Calculated properties

Calculations on thermal ALD of ScSi on Sc/Si-terminated ScSi(010) (axes c < a < b) from ScCp2Cl, then SiH3N(CH3)2 (doses: 10 Pa for 2 s then 100 Pa for 10 s, with 5 s purges) with a mean-field microkinetic model on RPBE//rev-vdW-DF2 (worse than guessing on published processes) (remark: this model missed its lab check; the model has no silicide that is richer in Si; the model has no sink for the precursor's carbon, so any that stays limits growth; no growth of ScSi, with solid SiC favoured; that may be false, as this functional puts deposition too far uphill) yield a net Sc growth per cycle (100 °C) of 0.00 atoms/nm², a net Sc growth per cycle (200 °C) of 0.00 atoms/nm², a net Sc growth per cycle (300 °C) of 0.00 atoms/nm² and a net Sc growth per cycle (400 °C) of 0.00 atoms/nm².